First-principles data

| Formula | System | Method | Remark | Result |
|---|---|---|---|---|
| hydroxylated α-phase Al₂O₃(0001) at 15.3 bridging OH per nm² | reaction O-AlMeCl* + O → O-AlCl(CH2)* + OH (hydrogen abstraction by a radical; following O-H* + AlMe2Cl → O-AlMeCl* + CH4; the grafted Al is bonded to one O and two OH of the surface), A_cell = 1.37 nm² | r²SCAN+rVV10 | - | TS bond length of the new O-H bond 1.77 Å; saddle-point distance R(C···H) of the bond broken in the reaction 1.12 Å; lower bound on the imaginary frequency of the transition state 237 cm^-1 |
| bare anatase TiO2(001) | etch step *OH + *OH → *O + H2O(g) (H2O forming from OH and a neighbouring OH; once the site has reacted with 2 HCl), 1.28 nm² cell | r²SCAN+rVV10 | the reference surface relaxed to a lower form; the saddle covers only a later part of the step; the surface is metastable, as it has a lower form | O-H separation at the saddle point (bond formed in the reaction) 1.32 Å; oxygen-hydrogen distance in the transition-state geometry, for the bond that breaks 1.12 Å; r‡(O-Ti), shorter of two cleaved bonds 1.97 Å; r‡(O-Ti), longer of two cleaved bonds 5.08 Å; lower bound on the imaginary frequency of the transition state 816 cm^-1 |